Compound  Symmetry  Case  Functional  Remark  Result
Zn2SiO4  I-42d  -  rigid-ion Morse (force field)  -  energy relative to the Pbam structure -160.4 meV/atom
indium gallium aluminum nitride (In₂GaAlN₄)  No. 6  -  PBEsol  -  volume 13.1 Å³/atom
NbWCN  Pmn21  -  LDA  -  formation energy -0.80 eV/atom
tantalum selenide (TaSe₂)  No. 194  -  LDA  -  lowest optical phonon at the zone centre (negative if imaginary) 31.18 cm⁻¹
scandium tantalum oxide (ScTaO₄)  No. 115  lattice parameters set to YTaO₄ values  revPBE  -  hole mass (harmonic mean over directions) 1.553 m_e
scandium aluminum oxide (ScAlO₃)  No. 8  -  SevenNet-l3i5+D3(BJ) (machine-learned potential)  -  formation energy -3.21 eV/atom
Ge₇Si  No. 156  (0001)-plane biaxial strain: +1%  GFN1-xTB (tight binding)  -  energy relative to the unstrained cell 2.121 meV/atom; mean in-plane stress, positive in tension 1.382 GPa
NiPt₃Al₆ intermetallic  No. 156  -  PBEsol  -  volume 15.3 Å³/atom
rutile WO₂  No. 136  -  r2SCAN  -  density of states within about 0.2 eV of the Fermi level 0.243 states/eV per atom
barium vanadium oxide (Ba₃V₄O₉)  No. 5  -  r2SCAN  -  largest spin moment on one atom 1.840 μB
magnesium mercury selenide (MgHgSe₂)  No. 160  -  SevenNet-l3i5 (machine-learned potential)  without LO-TO splitting  highest zone-center phonon 252 cm-1
Sr2HfGeO6  Fm-3m  -  r2SCAN  -  bulk modulus 188 GPa